Simulation summary

interstitial C at the Σ5 (310)[001] symmetric tilt grain boundary in θ-CuAl2, Γ = 1/0.91 atoms/nm² by r2SCAN meta-GGA (remark: not checked against measurements) → segregation energy for the energetically preferred site, interstitial solute in bulk CuAl₂ as reference (negative = stable segregation) -0.29 eV